Computed values

nickelskutterudite (NiAs₃) by SevenNet-l3i5 (machine-learned potential) (remark: without LO-TO splitting) -> highest optical phonon frequency at Γ 246 1/cm
hexagonal close-packed Ag by PBE (remark: without LO-TO splitting) -> highest optical phonon frequency at Γ 154 1/cm
Ga₂Al₄PAs₅ [P3m1, no. 156] by PBEsol (remark: without LO-TO splitting) -> highest optical phonon frequency at Γ 432 1/cm
SnSi₃Ge₄ [Amm2, no. 38], -2% biaxial strain in the (001) plane by GFN1-xTB (tight binding) (remark: without LO-TO splitting) -> highest optical phonon frequency at Γ 350 1/cm